Computed values

According to r²SCAN, lanthanum nickel aluminum silicide (La₂NiAl₆Si₄) [R3̄m] has an energy of formation of -0.48 eV/atom.
At the r2SCAN+U level, Li₁₆Mn₇MoTe₈O₄₈ [R3] shows an energy of formation of -1.76 eV/atom.
At the r²SCAN level, MgTa₂Ru₃ intermetallic [P3̄m1] shows an energy of formation of -0.52 eV/atom.
According to r2SCANh, Zn16ZrTi7O32 [C2/m] has an energy of formation of -2.39 eV/atom.
According to r2SCAN+rVV10, niobium telluride (Nb₅Te) [P2/m] (without spin polarization) has an energy of formation of -0.12 eV/atom.
According to HSE, CaGa₂O₄ (calcium gallate) [Pna2₁] has an energy of formation of -2.32 eV/atom.
At the PBE0 level, Ca2Ga2O2Se3 [P-3m1] shows an energy of formation of -1.81 eV/atom.
According to optB86b-vdW, niobium platinum telluride (Nb₂PtTe₆) [C2/m] has an energy of formation of -0.39 eV/atom.
At the r²SCAN level, yttrium iron gallium carbide (YFe₂GaC) [Cmcm] shows an energy of formation of -0.30 eV/atom.
At the r²SCAN level, magnesium mercury zinc sulfide (Mg₂HgZnS₄) [I4̄2m] shows an energy of formation of -1.11 eV/atom.
At the r²SCAN level, CuCdAsO₄ [Cmcm] shows an energy of formation of -1.18 eV/atom.
According to r²SCAN, Ti6N [P-31m] (no spin) has an energy of formation of -0.60 eV/atom.
At the r²SCAN level, strontium cadmium niobium oxide (Sr₅CdNb₃₆O₉₆) [C2] shows an energy of formation of -2.93 eV/atom.
According to r²SCAN, Na₂Pb(BO₃)₂ [R3̄] has an energy of formation of -2.04 eV/atom.
At the HSE level, Na2MoO4 [Fddd] shows an energy of formation of -2.05 eV/atom. Measurements on Na2MoO4 (Fd-3m) find a formation enthalpy of -1468.1 kJ/mol (298 K).
At the HSEsol level, SrGa2Te4 [Cccm] shows an energy of formation of -0.88 eV/atom.
At the r2SCAN+rVV10 level, La₇TeI₁₂ [R3̄] shows an energy of formation of -1.64 eV/atom.
According to r2SCAN+U, Mn2GaO4 [Imma] has an energy of formation of -2.09 eV/atom.
According to HSE, strontium tantalum oxide (Sr₃Ta₂O₈) [I4₁/a] has an energy of formation of -3.06 eV/atom.
According to r2SCAN+rVV10, In₄Sb₃Se [I4̄2m] has an energy of formation of -0.21 eV/atom.
At the r²SCAN level, strontium zinc tin selenide (SrZnSnSe₄) [Ama2] shows an energy of formation of -1.10 eV/atom.
At the r²SCAN level, double perovskite Ca₂FeMoO₆ shows an energy of formation of -2.58 eV/atom.
According to r²SCAN, ErRh6Ge4 [P-6m2] has an energy of formation of -0.78 eV/atom.
According to r2SCAN+rVV10, Ge₆Sb₃Te₁₂F [Cm] (without spin polarization) has an energy of formation of -0.12 eV/atom.
According to r²SCAN, Y₃Pd₂In₃ intermetallic [Cmcm] has an energy of formation of -0.76 eV/atom.
At the r²SCAN level, Bi₂Ru₂O₇ (bismuth ruthenate) [Fd3̄m] shows an energy of formation of -1.23 eV/atom.
At the r²SCAN level, zirconium tantalum nitride (ZrTaN₂) [P4/mmm] shows an energy of formation of -1.44 eV/atom.
According to r2SCAN+rVV10, indium aluminum arsenide (In₂AlAs₃) [I4̄m2] has an energy of formation of -0.43 eV/atom.
At the r²SCAN level, Y₃U₂Ru₄ intermetallic [C2/m] shows an energy of formation of -0.27 eV/atom.
At the r²SCAN level, Ba(OH)2·3H2O [Pnma] shows an energy of formation of -1.39 eV/atom. In the lab, it shows a formation enthalpy of -442 kcal/mol for Ba(OH)2(H2O)3 (298 K).
At the r²SCAN level, barium chromium nitride (BaCrN₂) [Cmce] shows an energy of formation of -0.97 eV/atom.
At the HSE level, lithium strontium copper oxide (LiSr₈Cu₁₅O₁₆) [C2/m] shows an energy of formation of -1.49 eV/atom.